First-principles data

[r2SCAN+rVV10] γ-VH2 (Fm-3m), (111)-oriented surface: vacuum work function = 4.53 eV
[DFT-r2SCAN] orthorhombic BaLaNi2C4 (Amm2), (100)-oriented surface, no spin: vacuum work function = 2.42 eV
[r2SCAN+rVV10] orthorhombic NbSn3 (Cmce), (100)-oriented surface: vacuum work function = 4.24 eV
[DFT-r2SCAN] trigonal LiYCu2P2 (P-3m1), (01-12)-oriented surface: vacuum work function = 3.79 eV
[DFT-PBE] NaCl-type ScP, (100)-oriented surface: vacuum work function = 4.42 eV
[DFT-r2SCAN] cubic AuBe (Pm-3m), (111)-oriented surface: vacuum work function = 4.72 eV
[DFT-r2SCAN] RaSrNi2Si2 (Pmc21), (010) surface, no spin: vacuum work function = 1.91 eV
[DFT-PBE] orthorhombic ThNi (Pnma), (001)-oriented surface, no spin: vacuum work function = 3.05 eV